DFT results

Crystal, Symmetry, Case, Functional, Magnetic moment [μB/atom]
Ba4VRe2O12, R-3m, -, DFT (r2SCAN), 0.2
cubic Co3O4, -, +1.6% biaxial strain in the (111) plane, PW91, 0.0
CrTiSiN, "R3m, no. 160", "+2% biaxial strain in the (0001) plane, other dimensions held", DFT-PBEsol, 0.2
manganese nickel nitride Mn3NiN, "P4/mmm, no. 123", +1% uniaxial strain along [110], DFT-PBE, 0.9